Simulation summary

compound, case, functional, remark, result
polar orthorhombic (Pca21) HfO2 with Ca on 3.12% of the cation sites and compensating vacancies on 1.56% of the O sites, "(001) film at -2% biaxial strain, one quasi-random Hf31CaO63 cell, uniform polarization reversal through the tetragonal structure", PBEsol, not checked against measurements, "transition-state energy for polarization switching, relative to the initial polar state 63.5 meV per formula unit; energy of the switched state relative to the initial state, with the dopant sites unchanged 19.7 meV per formula unit; P_sp (half the switching charge along c) 55.4 μC/cm2"
"Pca2₁ ZrO2 with 3.12% Mg on cation sites, compensated by vacancies on 1.56% of O sites", "(001) film with ε_xx = ε_yy = -3% in the film plane, one Zr31MgO63 SQS supercell, homogeneous reversal via space group Pbcm, O atoms traversing the cation planes", HSE06 on r2SCAN+rVV10 geometries, not checked against measurements, "transition-state energy for polarization switching, relative to the initial polar state 111.3 meV per formula unit"
"Pca2₁ Hf0.5Zr0.5O2 with 3.12% Ca on cation sites, compensated by vacancies on 1.56% of O sites", "+1% biaxially strained (001) film, disorder represented by a single Zr16Hf15CaO63 SQS, concerted polarization flip along the tetragonal pathway", HSE06 on r2SCAN+rVV10 geometries, "not checked against measurements; the tetragonal structure is no minimum here, so the path may pass by others", "transition-state energy for polarization switching, relative to the initial polar state 45.7 meV per formula unit"
polar Pca2₁ ZrO2 with cation-site Ta and anion-site N fractions of 12.5% and 6.25% respectively, "zero stress, single Zr28Ta4O60N4 SQS, homogeneous polarization switching via Pbcm, O ions crossing the cation planes", r2SCAN+rVV10, not checked against measurements, "transition-state energy for polarization switching, relative to the initial polar state 120.1 meV per formula unit; energy of the switched state relative to the initial state, with the dopant sites unchanged 10.3 meV per formula unit; P_sp (half the switching charge along c) 65.8 μC/cm2"
polar orthorhombic (Pca21) HfO2 with Sr on 3.12% of the cation sites and compensating vacancies on 1.56% of the O sites, "(111) film at -1% biaxial strain, one quasi-random Hf31SrO63 cell, uniform polarization reversal with the polar and spacer layers swapping roles", r2SCAN, not checked against measurements, "transition-state energy for polarization switching, relative to the initial polar state 73.2 meV per formula unit; energy of the switched state relative to the initial state, with the dopant sites unchanged 25.8 meV per formula unit; P_sp (half the switching charge along c) 49.3 μC/cm2"
"Pca2₁ HfO2 with 12.5% La on cation sites, compensated by vacancies on 3.12% of O sites", "zero stress, one Hf28La4O62 SQS supercell, best unconstrained minimum-energy path found for switching 32 f.u.", HSE06 on r2SCAN+rVV10 geometries, not checked against measurements, "transition-state energy for polarization switching, relative to the initial polar state 88.0 meV per formula unit"
polar orthorhombic (Pca21) ZrO2 with Si on 3.12% of the cation sites and uncompensated vacancies on 1.56% of the O sites, "stress-free, one quasi-random Zr31SiO63 cell, uniform polarization reversal with the polar and spacer layers swapping roles", LDA, not checked against measurements, "transition-state energy for polarization switching, relative to the initial polar state 41.4 meV per formula unit; energy of the switched state relative to the initial state, with the dopant sites unchanged 28.3 meV per formula unit; P_sp (half the switching charge along c) 52.4 μC/cm2"
polar orthorhombic (Pca21) ZrO2 with Ge on 6.25% of the cation sites, "(001) film at -1% biaxial strain, one quasi-random Zr30Ge2O64 cell, uniform polarization reversal with oxygen crossing the cation planes, through Pbcm", r2SCAN+rVV10, not checked against measurements, "transition-state energy for polarization switching, relative to the initial polar state 135.9 meV per formula unit; energy of the switched state relative to the initial state, with the dopant sites unchanged 0.3 meV per formula unit; P_sp (half the switching charge along c) 75.4 μC/cm2"
"Pca2₁ ZrO2 with 6.25% Sc on cation sites, compensated by vacancies on 1.56% of O sites", "+1% biaxially strained (111) film, disorder represented by a single Zr30Sc2O63 SQS, concerted polarization flip along the tetragonal pathway", PBEsol, not checked against measurements, "transition-state energy for polarization switching, relative to the initial polar state 29.0 meV per formula unit; energy of the switched state relative to the initial state, with the dopant sites unchanged 5.6 meV per formula unit; P_sp (half the switching charge along c) 48.0 μC/cm2"
polar o-HfO2 co-doped on the cation sublattice with Ga (12.5%) and Ta (12.5%), "no applied stress, one quasirandom Hf24Ga4Ta4O64 supercell, single-domain homogeneous reversal by way of the T phase (P4_2/nmc)", r2SCAN+rVV10, not checked against measurements; the tetragonal structure is distorted, "transition-state energy for polarization switching, relative to the initial polar state 24.8 meV per formula unit; energy of the switched state relative to the initial state, with the dopant sites unchanged -7.2 meV per formula unit; P_sp (half the switching charge along c) 44.2 μC/cm2"
Ti-doped polar orthorhombic Hf0.5Zr0.5O2 (Pca2₁) with Ti on 6.25% of cation sites, "-1% biaxially strained (111) film, disorder represented by a single Hf15Zr15Ti2O64 SQS, concerted polarization flip along the tetragonal pathway", r2SCAN+rVV10, not checked against measurements, "transition-state energy for polarization switching, relative to the initial polar state 57.0 meV per formula unit; energy of the switched state relative to the initial state, with the dopant sites unchanged 1.1 meV per formula unit; P_sp (half the switching charge along c) 56.1 μC/cm2; P_s along the film normal 33.1 μC/cm2"
wurtzite AlN with Zn on 18.8% of the cation sites and compensating vacancies on 6.25% of the N sites, "stress-free, one quasi-random Al39Zn9N45 cell, uniform polarization reversal through the layered hexagonal structure", LDA, not checked against measurements, "transition-state energy for polarization switching, relative to the initial polar state 152.3 meV per formula unit; energy of the switched state relative to the initial state, with the dopant sites unchanged 19.1 meV per formula unit"
"Pca2₁ Hf0.5Zr0.5O2 with 12.5% Gd on cation sites, compensated by vacancies on 3.12% of O sites", "zero stress, single Hf14Zr14Gd4O62 SQS, homogeneous polarization switching via Pbcm, O ions crossing the cation planes", r2SCAN, not checked against measurements, "transition-state energy for polarization switching, relative to the initial polar state 172.0 meV per formula unit; energy of the switched state relative to the initial state, with the dopant sites unchanged 26.4 meV per formula unit; P_sp (half the switching charge along c) 70.1 μC/cm2"
Sc-substituted wurtzite AlN (8.33% cation-site substitution), "film orientation (0001), -3% biaxial strain, single quasi-random Al44Sc4N48 supercell, lowest unconstrained path located for switching 48 formula units", r2SCAN, not checked against measurements, "transition-state energy for polarization switching, relative to the initial polar state 86.0 meV per formula unit"
Hf0.5Zr0.5O2 in the polar orthorhombic Pca2_1 structure doped with Ge at 6.25% of cation sites and containing uncompensated O vacancies at 1.56% of O sites, "no applied stress, one quasirandom Hf15Zr15Ge2O63 supercell, single-domain homogeneous reversal by way of the T phase (P4_2/nmc)", r2SCAN, not checked against measurements; the tetragonal structure is distorted, "transition-state energy for polarization switching, relative to the initial polar state 35.5 meV per formula unit; energy of the switched state relative to the initial state, with the dopant sites unchanged 21.3 meV per formula unit; P_sp (half the switching charge along c) 41.2 μC/cm2"
polar o-HfO2 co-doped on the cation sublattice with La (12.5%) and Mo (6.25%), "zero stress, one Hf26La4Mo2O64 SQS supercell, best unconstrained minimum-energy path found for switching 32 f.u.", LDA, not checked against measurements; the path passes a structure below both polar states, "transition-state energy for polarization switching, relative to the initial polar state 16.5 meV per formula unit"
"Pca2_1 Hf0.5Zr0.5O2:(La,Ga) with 3.12% La and 3.12% Ga on the cation sublattice and 1.56% charge-compensating V_O on the O sublattice", "no applied stress, one quasirandom Hf15Zr15LaGaO63 supercell, single-domain homogeneous reversal by way of the T phase (P4_2/nmc)", r2SCAN, not checked against measurements; the tetragonal structure is distorted, "transition-state energy for polarization switching, relative to the initial polar state 43.8 meV per formula unit; energy of the switched state relative to the initial state, with the dopant sites unchanged 22.4 meV per formula unit; P_sp (half the switching charge along c) 45.8 μC/cm2"
In-substituted wurtzite AlN (33.3% cation-site substitution), "film orientation (0001), 0% biaxial strain, single quasi-random Al32In16N48 supercell, lowest unconstrained path located for switching 48 formula units", r2SCAN+rVV10, not checked against measurements, "transition-state energy for polarization switching, relative to the initial polar state 95.8 meV per formula unit"
polar o-HfO2 co-doped on the cation sublattice with La (12.5%) and Nb (12.5%), "zero stress, single Hf24La4Nb4O64 SQS, homogeneous polarization switching via Pbcm, O ions crossing the cation planes", PBEsol, not checked against measurements, "transition-state energy for polarization switching, relative to the initial polar state 121.6 meV per formula unit; energy of the switched state relative to the initial state, with the dopant sites unchanged 3.7 meV per formula unit; P_sp (half the switching charge along c) 69.8 μC/cm2"
Sc-substituted wurtzite AlN (50% cation-site substitution), "zero stress, one Al24Sc24N48 SQS supercell, best unconstrained minimum-energy path found for switching 48 f.u.", HSE06 on r2SCAN+rVV10 geometries, not checked against measurements; the saddle is unconfirmed, "transition-state energy for polarization switching, relative to the initial polar state 12.2 meV per formula unit"
Y-substituted wurtzite GaN (33.3% cation-site substitution), "film orientation (0001), +1% biaxial strain, single quasi-random Ga32Y16N48 supercell, lowest unconstrained path located for switching 48 formula units", r2SCAN+rVV10, not checked against measurements, "transition-state energy for polarization switching, relative to the initial polar state 51.7 meV per formula unit"
polar orthorhombic (Pca21) HfO2 with Ta on 6.25% of the cation sites and N on 3.12% of the anion sites, "stress-free, one quasi-random Hf30Ta2O62N2 cell, lowest unconstrained path found for polarization reversal in 32 formula units", PBEsol, not checked against measurements, "transition-state energy for polarization switching, relative to the initial polar state 59.9 meV per formula unit"
Ce-doped polar orthorhombic HfO2 (Pca2₁) with Ce on 6.25% of cation sites, "(111) film, -3% biaxial strain, Hf30Ce2O64 SQS cell, homogeneous polarization switching with polar and spacer layers interchanged", PBEsol, not checked against measurements, "transition-state energy for polarization switching, relative to the initial polar state 26.5 meV per formula unit; energy of the switched state relative to the initial state, with the dopant sites unchanged 0.0 meV per formula unit; P_sp (half the switching charge along c) 55.4 μC/cm2"
"Pca2_1 Hf0.5Zr0.5O2:(Al,Ti) with 12.5% Al and 6.25% Ti on the cation sublattice and 3.12% charge-compensating V_O on the O sublattice", "mechanically free, single SQS configuration Hf13Zr13Al4Ti2O62, uniform polarization flip, spacer layers turn polar and polar layers turn into spacers", LDA, not checked against measurements; a more distorted form of the stress-free polar phase is lower, "transition-state energy for polarization switching, relative to the initial polar state 25.2 meV per formula unit; energy of the switched state relative to the initial state, with the dopant sites unchanged -3.9 meV per formula unit; P_sp (half the switching charge along c) 43.4 μC/cm2"